Q: What does B2GP-PLYP-D3(BJ)//ωB97X-D3(BJ) give for the gas-phase dissociative ionization e⁻ + InCl3(NCMe) → InCl3⁺ + MeCN + 2 e⁻ (NCMe: acetonitrile) (remark: not checked against measurements)?
A: The thermochemical onset at 0 K is 11.98 eV.

Task: estimate the r²SCAN+rVV10 result for the ligand transfer F* + BCl3 → Cl* + BFCl2, which hands Cl to a top Ga atom (originally bonded to 3 F and 2 O) on fluorinated β-Ga2O3(010) with 11.6 F/nm² (1.37 nm² slab cell) (remark: the ligand ends on another atom; the surface is metastable, as it has a lower form).
Answer: Cl-Ga distance in the product between the atoms that were meant to bond 3.57 Å

Q: What does RPBE//r²SCAN+rVV10 give for the reaction HF(g) → HF(surface, split or whole) on initially bare monoclinic HfO2(-111), after adsorbing 1.5 HF per nm² (1.31 nm² cell) (remark: not checked against measurements)?
A: The mean ΔE_rxn from zero up to this coverage is -1.44 eV and the mean energy change of the reaction on going from 0.8 nm⁻² to this coverage is -1.48 eV.

Task: estimate the HSE result for N_O in amorphous In-Ga-Zn-O (In:Ga:Zn = 3:1:2) (where the host O had one 1.95 Å bond to Ga and three bonds to In of 2.08, 2.19 and 2.27 Å) (remark: a learned potential made the glass; not checked against measurements, and a related check on crystals missed; a single hole may be bound too weakly; one site in one model).
Answer: transition level ε(+/0) measured down from the CBM 0.11 eV, transition level ε(0/-) measured down from the CBM 1.00 eV, transition level ε(+/0) measured from the VBM 2.12 eV and transition level ε(0/-) measured from the VBM 1.23 eV

Task: estimate the HSE06 on r²SCAN geometries result for an In atom (neighbours O at 2.13, 2.15, 2.18, 2.19 and 2.46 Å; H at 1.86 Å; nearest metal Zn at 3.10 Å; 1.86 Å from the defect) at interstitial H (charge -1; as H on metal; nearest metals In at 1.9 Å, In at 1.9 Å, In at 3.1 Å, Zn at 3.1 Å and Zn at 3.2 Å) in a-InZnO (In:Zn = 1:2) (remark: such values missed their lab check, which had only other elements; a learned potential made the glass; usually not the lowest form at this charge).
Answer: C_Q(¹¹⁵In) 216 MHz and electric field gradient asymmetry parameter 0.31

Q: What does HSE06-D3(BJ)//r²SCAN+rVV10 give for the reaction Hf(NMe2)4 → Hf(NMe2)3* + NMe2* (dissociative adsorption) on bare beta-Si3N4(0001) (in-plane supercell area 1.50 nm²) (remark: not checked against measurements; other bonds change too)?
A: The reaction energy ΔE, separated reactants → product is -6.29 eV.

Q: What does PBE0-D3(BJ)//ωB97X-D3(BJ) give for the gas-phase dissociation Ge(vinyl) → Ge + C2H3 (remark: not checked against measurements; an atom's spin-orbit lowering may be too small)?
A: The D_0 is 3.01 eV.

Q: What does HSE give for H interstitial close to the Si(001)/Si4O5N2 interface (0.9 Å into the Si from interface 2, bonded to 1 N at charge +1, bonded to 1 Si at charge -1, Fermi level at the VBM of Si, against H2 molecules) (remark: one site in one model; its depth differs with its charge; not checked against measurements)?
A: The ΔHf (q = -1) is 2.08 eV.

Q: What does r²SCAN+rVV10 give for the reaction AsH3(g) → AsH2* + H* (dissociative adsorption) at the two atoms of one dimer (bare As and bare As) on clean InAs(001)-β2(2×4) (the dimer is a top one, 2.96 nm² cell)?
A: The ΔZPE_ads before reaction is 0.04 eV and the change in the product's energy relative to the separated reactants on including ZPE is 0.04 eV.

Q: What does DD-RSH-CAM give for Er on W's site in 2H-WSe2 [P63/mmc]?
A: The shortest Er–Se bond length, q = -3 is 2.68 Å and the off-center displacement of Er (charge state -3) is 0.01 Å.

Q: What does DD-PBE0 on HSE06 geometries give for the vacancy-vacancy pair (V_O–V_O) in monoclinic O2Zr (charge -1, spin 1/2, on the O site with 4 Zr at a mean 2.21 Å and the O site with 4 Zr at a mean 2.21 Å, about Ci symmetry, nucleus: Zr with 7 O at 2.03 to 2.29 Å, 3.93 Å from the atom with the most spin, mean of 2 alike) (remark: hardly checked against measurements for such a metal; much of the isotropic part may be the PAW potential's error; the isotropic part is numerically unsure by about 3 MHz; the orbital term is left out, and may be large; the isotropic part lacks core polarization)?
A: The ⁹¹Zr Fermi contact term A_iso is -2.56 MHz.

Q: What does r²SCAN on r²SCAN+rVV10 geometries give for one Ar atom in carbon-doped oxide (SiCOH) with two CH3 for every three Si (amorphous Si27C18O45H54 model) (at the bottleneck of one simulation cell, centered 1.8 Å from the nearest atom of the unperturbed glass, shortest guest–host contact Ar···H 2.74 Å) (remark: not checked against measurements; the glass is a bond-switching model)?
A: The gas permeation barrier, taken as the maximum insertion energy along the easiest path through the glass with respect to the free gas is 0.25 eV and the activation energy for diffusion, from the most stable site to the top of the easiest path through the glass is 0.31 eV.

Q: What does ωB97X-D3(BJ) give for the exchange reaction MoOF4(g) + AlH3(g) → MoH(O)F3(g) + AlH2F(g)?
A: The singlet TS entropy with respect to the isolated reactants (step 2 of 2, 298 K, 1 bar) is -141.2 J/(mol K) and the change in zero-point energy from the free reactants to the transition state of step 2 of 2 on the singlet surface is 11.5 kJ/mol.

Q: What does HSE06 on r²SCAN geometries give for an H on metal at an O vacancy holding two H (charge 0) in amorphous In-Ga-Zn oxide (In:Ga:Zn = 4:2:3) (remark: such values missed their lab check, which had only other elements; a learned potential made the glass)?
A: The mean magnitude of the ²H quadrupolar coupling constant C_Q over 10 sites is 0.061 MHz, the min abs(C_Q) for ²H over 10 sites is 0.034 MHz, the largest absolute ²H quadrupole coupling constant C_Q among 10 sites is 0.095 MHz and the 1σ variation over 10 sites in the unsigned ²H NMR quadrupolar coupling C_Q is 0.020 MHz.

Task: estimate the DD-PBE0 result for amorphous In2O3 containing an O_i defect (where, in charge state 0, a peroxide bond joins an O with 2.16 and 2.22 Å bonds to In and an O with 2.11, 2.33 and 2.53 Å bonds to In) (remark: a learned potential made the glass; not checked against measurements, and a related check on crystals missed; one site in one model).
Answer: transition level ε(0/2-) measured down from the CBM 0.57 eV and transition level ε(0/2-) measured from the VBM 2.09 eV

Q: What does transition-state theory on optB88-vdW//r²SCAN+rVV10 give for the reaction O-[C6H15Si]* + MoCl5 → O-MoCl4* + [C6H15Si]Cl at a full inhibitor layer of (tert-butyl)(dimethylamino)dimethylsilane (bound by SiMe2(tBu)(NMe2) + H* → SiC6H15* + C2H7N; 2.1 per nm²), less one molecule per cell, on amorphous SiO2 with 4.1 OH/nm² (cell footprint 1.45 nm², gas pressure set to 10 Pa) (remark: not checked against measurements; one patch of a glass that a learned potential made; the slab has a lower form; with estimated vibrations)?
A: The log10 of the rate constant from the adsorbed state in s⁻¹ at 400 °C is -0.1.